Crystal	Case	Theory	Remark	log10 of the prefactor of molecular desorption in s⁻¹ at 250 °C	Base-10 logarithm of the rate constant for desorption of the intact molecule in s⁻¹ at 150 °C	Base-10 logarithm of the rate constant for desorption of the intact molecule in s⁻¹ at 250 °C	Base-10 logarithm of the rate constant for desorption of the intact molecule in s⁻¹ at 350 °C	Base-10 logarithm of the rate constant for desorption of the intact molecule in s⁻¹ at 450 °C
amorphous SiO₂ surface with an OH density of 4.1 nm⁻²	H2 adsorbed on a full inhibitor layer of trimethoxy(phenyl)silane (bound by SiPh(OMe)3 + H* → SiC8H11O2* + CH4O; 2.1 per nm²), 1.45 nm² of surface per supercell	transition-state theory on r²SCAN+rVV10	this method missed its lab check on layers' densities and losses; one patch of a glass that a learned potential made; the slab has a lower form	11.9	12.7	12.5	12.4	12.3
a-TiO₂ slab with 4.1 OH per nm² following Mo(CO)₆ → Mo(CO)₅(ads) + CO(g)	H2 adsorbed, 1.46 nm² of surface per supercell	transition-state theory on r²SCAN+rVV10	not checked against measurements; one patch of a glass that a learned potential made	12.4	12.6	12.6	12.6	12.5